{"compound": "Ga₃PAsSb", "space_group": "Cmc2₁", "method": "SevenNet-0 (machine-learned potential)", "remark": "without LO-TO splitting", "highest optical phonon frequency at Γ [cm-1]": 318}
{"compound": "Y₂Co₃Ge", "space_group": "P6₃/mmc", "system": "(101̄0) surface plane, 9.0 Å slab", "method": "DFT (PBEsol)", "E_vac − E_F [eV]": 3.01}
{"compound": "Nb₃Ge₂", "space_group": "P4/mbm", "system": "neutral Ge_Nb center (6-fold site), supercell of 30 atoms, under germanium-rich conditions", "method": "DFT (PBEsol)", "defect formation enthalpy ΔH_f [eV]": 1.54}
{"compound": "Ca3Ni8In", "space_group": "R3m", "system": "neutral Ni vacancy (site 1 of 4), 36-atom cell", "method": "r2SCAN meta-GGA", "average DOS within approximately ±0.4 eV of the Fermi level [states/eV per atom]": 0.841}
{"compound": "CrIr₂Zn", "space_group": "P4/mmm", "system": "neutral Zn_Cr center, 32-atom supercell", "method": "GAM", "average DOS within approximately ±0.4 eV of the Fermi level [states/eV per atom]": 0.780}
{"compound": "Sc₂Zn₃Si", "space_group": "Fmmm", "method": "PET-MAD-S 1.6 (machine-learned potential)", "V/N [Å³/atom]": 16.8}
{"compound": "Cd₅SeTe₄", "space_group": "Imm2", "system": "(1 0 0) surface plane, 9.1 Å slab", "method": "r2SCAN meta-GGA", "CBM depth below vacuum [eV]": 3.81}
{"compound": "TiFe2Co5", "space_group": "I4/mmm", "system": "neutral Co-on-Fe antisite, 32-atom cell", "method": "r2SCAN meta-GGA", "remark": "doubtful", "average DOS within approximately ±0.4 eV of the Fermi level [states/eV per atom]": 0.759, "spin polarization ratio near the Fermi energy [%]": -26.23, "M_tot per cell [Bohr magnetons]": 52.95, "largest on-site spin moment [Bohr magnetons]": 3.053}
{"compound": "Mg₂AgAlS₄", "space_group": "I4̄2m", "method": "DFT (PBEsol)", "remark": "without LO-TO splitting", "highest optical phonon frequency at Γ [cm-1]": 430}
{"compound": "TiCoGeSi", "space_group": "Pmn21", "system": "(100) surface, 5.7 Å film", "method": "DFT (PBEsol)", "E_vac − E_F [eV]": 4.49}
{"compound": "TiFe₂Al₅", "space_group": "I4/mmm", "system": "(1 0 0) surface plane, 9.8 Å slab", "method": "HSE06 hybrid DFT", "remark": "doubtful: it includes the strain energy of another functional's geometry", "surface energy [J m-2]": 1.66}
{"compound": "Mn₂Al₅Ga", "space_group": "Cmmm", "method": "SevenNet-0 (machine-learned potential)", "enthalpy of formation [eV per atom]": -0.19}
{"compound": "gallium orthoniobate (GaNbO₄)", "space_group": "Pnc2", "system": "(0 1 0) surface plane, 7.0 Å slab", "method": "optPBE-vdW", "VBM depth below vacuum [eV]": 9.06}
{"compound": "MnFe₃Se₄", "space_group": "P4̄2m", "system": "As_Se center, substituted fraction x = 1/16", "method": "r2SCAN meta-GGA", "largest on-site spin moment [Bohr magnetons]": 3.191}
{"compound": "indium(II) sulfide (InS)", "space_group": "Pnnm", "system": "Pb_In center, substituted fraction x = 1/16", "method": "r2SCAN+rVV10", "remark": "doubtful", "energy of substitution [eV]": 1.05}
{"compound": "ZrB2", "space_group": "P-3m1", "system": "Na substituting for Zr, 1 in 18", "method": "r2SCAN meta-GGA", "lattice parameter a [Å]": 3.166, "unit cell dimension c [Å]": 3.559, "doped-site bond distance d_avg, averaged over the 12 nearest neighbours [Å]": 2.556, "volumetric strain based on volume per atom [%]": 0.119}